DFT results

crystal; symmetry; case; method; mean radial displacement of the defect's first coordination shell (positive outward) [Å]; max. displacement of host atoms [Å]
TiFr4Se4; I-42m, no. 121; neutral vacant Se site, cell size N_atoms = 36; DFT (r2SCAN); 0.378; 0.378
Cu2NiLa; R3m, no. 160; neutral vacant Cu site (10-fold site), cell size N_atoms = 32; DFT (r2SCAN); -0.018; 0.249
SnV3O8; P2, no. 3; neutral vacant vanadium site (site 2 of 3), cell size N_atoms = 24; DFT (r2SCAN); 0.205; 0.322
CoRhRuMo; Pm, no. 6; neutral Co on the Mo site (site 1 of 2), cell size N_atoms = 32; DFT (r2SCAN); -0.021; 0.048
Ge3P4; P-43m, no. 215; neutral Ge on the P site, cell size N_atoms = 28; DFT (r2SCAN); 0.002; 0.059
MoTiW2S8; P3m1, no. 156; neutral vacant S site (site 6 of 8), cell size N_atoms = 48; r2SCAN+D3(BJ); -0.039; 0.044
In5AlAs6; P31m; neutral In vacancy (site 1 of 2), 36-atom cell; DFT (r2SCAN); -0.245; 0.270
Cr3Sn2Se8; C2/m, no. 12; neutral vacant Sn site, cell size N_atoms = 26; DFT (r2SCAN); -0.060; 0.222
AuPd14Zr; P4/mmm, no. 123; neutral vacant Pd site (site 2 of 5), cell size N_atoms = 32; DFT (r2SCAN); -0.025; 0.047
Sn7CdO8; Amm2, no. 38; neutral vacant Sn site (site 3 of 5), cell size N_atoms = 32; r2SCAN+D3(BJ); 0.197; 0.211
AlCuNiPt; Pmmm, no. 47; neutral vacant Cu site, cell size N_atoms = 32; DFT (r2SCAN); -0.031; 0.052
Ni2GdO4; I4_1/a, no. 88; neutral vacant O site, cell size N_atoms = 28; DFT (PBEsol); -0.019; 0.202
Pb3MgS3Se; P1, no. 1; neutral vacant Pb site (site 2 of 3), cell size N_atoms = 32; DFT (r2SCAN); 0.093; 0.159
GaCu2Au6; C2/m, no. 12; neutral Au on the Ga site, cell size N_atoms = 36; DFT (r2SCAN); 0.033; 0.166
InCuCoSc; F-43m, no. 216; neutral In on the Cu site, cell size N_atoms = 32; DFT (PBEsol); 0.112; 0.118
Sn2Pd4ScMg; R-3m, no. 166; neutral vacant Mg site, cell size N_atoms = 32; DFT (r2SCAN); 0.045; 0.065
ordered Sc0.5In0.25Al0.25N; P4/mmm, no. 123; neutral vacant Sc site, cell size N_atoms = 32; DFT (r2SCAN); 0.088; 0.234
InPd2Hf; P4/mmm, no. 123; neutral vacant Hf site, cell size N_atoms = 32; DFT (r2SCAN); 0.154; 0.171
CuAu2; P-62m, no. 189; neutral vacant Cu site (site 2 of 2), cell size N_atoms = 27; DFT (r2SCAN); -0.011; 0.105
Si (silicon); P222_1, no. 17; neutral monovacancy (site 5 of 7), cell size N_atoms = 72; hybrid DFT (HSE06); -0.215; 0.402
Sr2RaS3; P-3m1, no. 164; neutral vacant S site (next to 6 Sr), cell size N_atoms = 24; DFT (r2SCAN); 0.015; 0.016
CuRb2F5; P4/mmm, no. 123; neutral vacant Rb site, cell size N_atoms = 32; DFT (r2SCAN); 0.087; 0.117
Au7AgSn2Sb2; C2/m; neutral Sb vacancy, 24-atom cell; DFT (PBEsol); -0.019; 0.099
ordered Ta0.6Nb0.4N; P-6m2, no. 187; neutral vacant N site (next to 3 Nb and 3 Ta), cell size N_atoms = 40; DFT (r2SCAN); 0.012; 0.029
ordered MoS1.5Se0.5; R3m, no. 160; neutral vacant Mo site (site 2 of 4), cell size N_atoms = 36; r2SCAN+D3(BJ); -0.003; 0.131
ordered PbS0.25Se0.5Te0.25; P2/m, no. 10; neutral Pb on the Te site, cell size N_atoms = 32; DFT (r2SCAN); -0.020; 0.059
ordered Pb3SnSe3.5Te0.5; Pm, no. 6; neutral Sn on the Pb site (site 3 of 6), cell size N_atoms = 32; DFT (r2SCAN); -0.039; 0.086
Sn5La8Te; I-4, no. 82; neutral vacant La site (site 1 of 2), cell size N_atoms = 28; DFT (r2SCAN); -0.016; 0.398
Al2GaIn3Sb6; P2, no. 3; neutral vacant Sb site (next to 1 Al, 1 Ga and 2 In), cell size N_atoms = 24; DFT (r2SCAN); -0.064; 0.693
CoTlB2O6; R-3, no. 148; neutral vacant B site, cell size N_atoms = 30; DFT (r2SCAN); 0.128; 0.248
MgZrPd; P31m; neutral Pd vacancy (9-fold site), 27-atom cell; DFT (r2SCAN); 0.009; 0.181
MgMnSi; P4/nmm; neutral Mn vacancy, 24-atom cell; DFT (PBEsol); -0.149; 0.227